DFT results

RPBE predicts that a single copper adatom on platinum (111) subjected to 3% in-plane biaxial compression (remark: not checked against measurements) has a surface migration energy by the hopping mechanism, easiest direction of 0.139 eV. DFT-PBEsol predicts that Al/Cu(110) (single adatom, 1.5% biaxial tensile strain) (remark: not checked against measurements) has a surface migration energy by the hopping mechanism, easiest direction of 0.203 eV, a hopping diffusion barrier along the second easiest direction of 1.139 eV and an E_exch, barrier for swapping with a top-layer atom of 0.222 eV. r²SCAN+rVV10 predicts that a single Pd atom adsorbed on the pristine β-Mo₂N(001) surface (remark: this method missed its lab check on barriers; the slab's magnetism may be an artefact) has a surface migration energy by the hopping mechanism, easiest direction of 1.311 eV and a hopping diffusion barrier along the second easiest direction of 1.325 eV. RPBE predicts that a single Mg adatom on TiN(111), with a full layer of O in the places of the next N (remark: the same calculation in r2SCAN+rVV10 missed its lab check on barriers; an idealized termination) has a surface migration energy by the hopping mechanism, easiest direction of 0.592 eV.